{"formula": "Ru(acac)2(CO)2 adsorbed on Ru(10-15) precovered with 8.9 H per nm²", "case": "1.69 nm² cell, acac: acetylacetonate", "xc": "optB88-vdW//rev-vdW-DF2", "remark": "the same calculation in rev-vdW-DF2 missed its lab check on clean surfaces; an adsorbed state may be short-lived; it binds differently on the clean surface", "ΔE_ads relative to the clean surface (positive = weaker adsorption) [eV]": 1.07}
{"formula": "SrO-terminated tetragonal SrTiO3(001), hydroxylated and reconstructed, with bridging OH (two Sr each) and lattice OH, and Cl in place of 1.7 OH per nm²", "case": "removal of one surface atom as SrCl2(g), 1.21 nm² surface cell", "xc": "RPBE//r2SCAN+rVV10", "remark": "not checked against measurements; an upper bound", "minimum removal energy over the sites sampled, any ligands coming from the surface [eV]": 3.07}